First-principles data

1. amorphous SiO₂ surface with OH at an areal density of 4.1 nm⁻², C atom (in C2H4; bonded to 2 H and C, and to O of the surface) of reacted C2H4 (inserted into a surface Si-O bond), coverage 0.69 per nm²: r2SCAN ΔSCF on r2SCAN+rVV10 geometries (remark: not checked against measurements; one small patch, and a learned potential made the glass; the surface is metastable, as it has a lower form; other products may be lower) core-level C 1s binding-energy shift (relative to C bonded to 2 H and C in gaseous C2H4) 1.64 eV, initial-state part of the C 1s shift (relative to C bonded to 2 H and C in gaseous C2H4) 2.57 eV, final-state (screening) part of the C 1s shift (relative to C bonded to 2 H and C in gaseous C2H4) -0.93 eV